First-principles data

a substrate-free HfO₂ film 4 cation layers thick, cut parallel to the (110) plane of the tetragonal P42/nmc crystal (reference cell for hkl: 3.6 × 3.6 × 5.2 Å, adsorbate loading per face: 2 H₂O per 26 Å²) was studied in r2SCAN+rVV10 (remark: not checked against measurements), where its Δd_1,2/d_bulk (cation layers counted from the surface, average of both surfaces) equals 0.0 % and its Δd_2,3/d_bulk (cation layers counted from the surface, average of both surfaces) equals -0.4 %.

a free-standing (110) film of 4 cation layers cut from non-polar orthorhombic (Pbcn) Hf0.5Zr0.5O2 (indexed on a 5.0 × 5.7 × 5.2 Å cell, Hf and Zr in alternate planes, bare) was studied in r2SCAN+rVV10 (remark: this method missed its lab check), where its Δd_1,2/d_bulk (cation layers counted from the surface, average of both surfaces) equals -0.5 % and its Δd_2,3/d_bulk (cation layers counted from the surface, average of both surfaces) equals -0.6 %.

a freestanding (101)-oriented monoclinic ZrO₂ (P21/c) thin film with a thickness of 7 cation layers (clean surface) was studied in r2SCAN+rVV10 (remark: this method missed its lab check), where its Δd_1,2/d_bulk (cation layers counted from the surface, average of both surfaces) equals -26.2 %, its Δd_2,3/d_bulk (cation layers counted from the surface, average of both surfaces) equals 17.1 % and its Δd_3,4/d_bulk (cation layers counted from the surface, average of both surfaces) equals -1.8 %.